Simulation summary

I4/mmm WSi2(110) on F-43m SiGe(110), fit 2 was studied in r²SCAN+rVV10 (remark: this method failed a lab check: work of separation), where its work of separation equals 2.45 J/m². a film of rhodium (111) on titanium disilicide (111) (Fddd) was studied in r²SCAN+rVV10, where its work of separation equals 4.49 J/m², its shortest distance across equals 2.20 Å and its contact potential equals 0.606 eV. a film of aluminum (111) on trigonal lanthanum oxide (0001), coincidence cell 3 was studied in r²SCAN+rVV10 (remark: this method failed a lab check: work of separation), where its work of separation equals 0.984 J/m². P-3m1 La2O3(0001) on Pnma SnSe(100), fit 2 was studied in r²SCAN+rVV10, where its work of separation equals 0.571 J/m², its shortest distance across equals 2.13 Å and its interface dipole equals -0.889 eV. a film of LiTl (110) on LaPd₃ (110) was studied in r²SCAN+rVV10, where its work of separation equals 2.25 J/m², its shortest distance across equals 2.56 Å and its contact potential equals -0.576 eV. Fm-3m LiI(110) on C2/m As2Te3(201) was studied in r²SCAN+rVV10, where its work of separation equals 0.196 J/m², its shortest distance across equals 3.37 Å and its interface dipole equals -0.0151 eV. Within r²SCAN+rVV10, a film of strontium fluoride (111) on magnesium dititanate (001) is found to have a work of separation of 1.04 J/m², a shortest distance across of 1.93 Å and an interface dipole of -0.884 eV. Within r²SCAN+rVV10, Fm-3m PbS(100) on Pm-3m CsPbF3(100) is found to have a work of separation of 0.376 J/m², a shortest distance across of 2.64 Å and an interface dipole of 1.69 eV. a film of tantalum diantimonide (001) on zinc oxide (11-20) was studied in r²SCAN+rVV10 (remark: this method failed a lab check: work of separation), where its work of separation equals 2.05 J/m². Within r²SCAN+rVV10, a film of platinum (111) on Ag₃Sn (100) is found to have a work of separation of 2.99 J/m², a shortest distance across of 2.62 Å and a contact potential of 1.32 eV. a film of yttrium borate (100) on copper indium diselenide (101) was studied in r²SCAN+rVV10, where its work of separation equals 0.909 J/m², its shortest distance across equals 2.18 Å and its interface dipole equals -1.80 eV. Within r²SCAN+rVV10, a film of calcium carbonate (10-14) on iron disilicide (010) is found to have a work of separation of 0.572 J/m², a shortest distance across of 2.09 Å and an interface dipole of -0.756 eV. Within r²SCAN+rVV10, a film of NbAu₂ (10-10) on cubic copper(I) iodide (110) (remark: this method failed a lab check: work of separation) is found to have a work of separation of 1.86 J/m². Within r²SCAN+rVV10, P42/mnm CrO2(110) on P63/mmc PdTe(10-10) is found to have a work of separation of 0.731 J/m², a shortest distance across of 1.92 Å and a contact potential of 1.15 eV. Pm-3m Ca3PN(110) on R-3m CaCN2(01-12) was studied in r²SCAN+rVV10, where its work of separation equals 0.732 J/m², its shortest distance across equals 2.46 Å and its interface dipole equals -0.191 eV. platinum (001) on hafnium silicate (101) was studied in r²SCAN+rVV10 (remark: this method failed a lab check: a work of adhesion's change between two substrates), where its work of separation equals 1.62 J/m², its work of adhesion (at most twice the metal's surface energy) equals 1.62 J/m² and its contact angle equals 111 degrees. Within r²SCAN+rVV10, Fm-3m NaCl(100) on P4/nmm ThOSe(001), fit 2 is found to have a work of separation of 0.196 J/m², a shortest distance across of 3.38 Å and an interface dipole of -0.162 eV. Within r²SCAN+rVV10, a film of strontium sulfide (100) on SrCaGe (100) is found to have a work of separation of 0.652 J/m², a shortest distance across of 2.79 Å and an interface dipole of -0.111 eV. a film of niobium diarsenide (20-1) on magnesium oxide (100) was studied in r²SCAN+rVV10 (remark: this method failed a lab check: work of separation), where its work of separation equals 0.455 J/m². Within r²SCAN+rVV10, a film of tantalum nitride (10-11) (P-6m2) on Ti₂AlC (0001) is found to have a work of separation of 4.30 J/m², a shortest distance across of 2.62 Å and a contact potential of -0.180 eV. a film of mercuric fluoride (110) on barium zinc fluoride (110) was studied in r²SCAN+rVV10, where its work of separation equals 0.963 J/m², its shortest distance across equals 1.95 Å and its interface dipole equals -0.830 eV. a film of cubic zinc sulfide (110) on aluminum antimonide (110) was studied in r²SCAN+rVV10, where its work of separation equals 0.453 J/m², its shortest distance across equals 2.32 Å and its interface dipole equals 0.210 eV. Within r²SCAN+rVV10, R-3c Al2O3(0001) on Cmce KO(111) is found to have a work of separation of 1.97 J/m², a shortest distance across of 1.87 Å and an interface dipole of 4.09 eV. Within r²SCAN+rVV10, a film of cesium fluoride (100) on lead zirconate (001) is found to have a work of separation of 1.56 J/m², a shortest distance across of 2.20 Å and an interface dipole of -2.00 eV. a film of terbium arsenide (100) on sodium bromide (100), coincidence cell 2 was studied in r²SCAN+rVV10 (remark: this method failed a lab check: work of separation), where its work of separation equals 0.288 J/m². Within r²SCAN+rVV10, a film of strontium fluoride (110) on zinc gallium telluride (001), coincidence cell 2 is found to have a work of separation of 0.535 J/m², a shortest distance across of 1.90 Å and an interface dipole of -2.33 eV. a film of indium (101) on magnesium iodide (0001) was studied in r²SCAN+rVV10 (remark: this method failed a lab check: work of separation), where its work of separation equals 0.245 J/m². Within r²SCAN+rVV10, a film of cadmium fluoride (110) on lutetium oxide (110) is found to have a work of separation of 2.40 J/m², a shortest distance across of 2.16 Å and an interface dipole of 0.326 eV. Within r²SCAN+rVV10, a film of potassium bromide (100) on BaAu₂O₄ (100), coincidence cell 2 is found to have a work of separation of 0.635 J/m², a shortest distance across of 2.50 Å and an interface dipole of -1.60 eV. a film of magnesium fluoride (100) on magnesium antimonate (100) was studied in r²SCAN+rVV10, where its work of separation equals 2.27 J/m², its shortest distance across equals 1.98 Å and its interface dipole equals -0.472 eV. P-6m2 WC(10-11) on P-6m2 TaN(10-11), fit 2 was studied in r²SCAN+rVV10, where its work of separation equals 6.92 J/m², its shortest distance across equals 2.18 Å and its contact potential equals -0.0707 eV. Within r²SCAN+rVV10, Fm-3m CaF2(110) on I-42d CuAlS2(101), fit 2 is found to have a work of separation of 0.926 J/m², a shortest distance across of 1.74 Å and an interface dipole of -3.38 eV.